Simulation summary

At the DFT (r2SCAN) level, the hafnium monoboride(001) surface [I41/amd] shows a work function of 3.5 eV.
According to DFT (r2SCAN), the ScOs2Ga(311) surface [Fm-3m] has a work function of 3.3 eV.
At the r2SCAN+rVV10 level, the (105) surface of Bi2Sb [I4/mmm] shows a work function of 4.1 eV.
At the DFT (PBEsol) level, the BaCu4Te2(110) surface [Cmmm] shows a work function of 3.6 eV.
At the DFT (r2SCAN) level, the (332) surface of Ta4PtP [P4/mcc] shows a work function of 4.3 eV.
At the DFT (r2SCAN) level, the SmNiH4(101) surface [Cmcm] (no spin) shows a work function of 3.5 eV.
At the DFT (r2SCAN) level, the ZrW2N4(11-23) surface [P-31m] shows a work function of 3.9 eV.
According to DFT (r2SCAN), the DyNi4B(11-22) surface [P6/mmm] (no spin) has a work function of 4.0 eV.
At the DFT (r2SCAN) level, the Ca2Pd2Zn(001) surface [Immm] shows a work function of 2.4 eV.
According to DFT (r2SCAN), the (10-1) surface of Sc6O5N [C2/m] has a work function of 2.4 eV.
At the DFT (PBEsol) level, the V2CrFe(211) surface [Fm-3m] (no spin) shows a work function of 4.1 eV.
According to DFT (r2SCAN), the Fe2Pd6Cu(133) surface [Fmmm] has a work function of 4.8 eV.
According to DFT (r2SCAN), the (201) surface of YSc2Zr2N5 [C2/m] has a work function of 1.9 eV.
According to DFT (PBEsol), the Fe6Be3Ga2Si5(110) surface [P4/mmm] has a work function of 4.8 eV.
According to DFT (r2SCAN), the Nb2ZnAl5(101) surface [P4/mmm] has a work function of 4.5 eV.
At the DFT (r2SCAN) level, the HfZrCu(100) surface [P4/nmm] shows a work function of 3.5 eV.